Simulation summary

Formula & System & Functional & Clamped-ion piezoelectric constant e33 [C/m²] & Internal-strain part of the piezoelectric constant e33 [C/m²] & Clamped-ion elastic constant C33 [GPa] \\
\hline
cation-codoped polar orthorhombic ZrO2 containing Sr (3.12% of cation sites) and Nb (6.25% of cation sites) & no applied stress, random alloy modelled by one Zr29Nb2SrO64 SQS, single-domain, axis convention: 1 the longest axis, 3 parallel to P on the fluorite-referenced branch & r2SCAN+rVV10 & 0.66 & -2.37 & 417 \\
wurtzite-type GaN with beryllium substituted on 16.7% and germanium on 16.7% of the cation sites & cell and ions relaxed to zero stress, one Ga32Be8Ge8N48 SQS cell, single ferroelectric domain & r2SCAN+rVV10 & -0.82 & 1.43 & 486 \\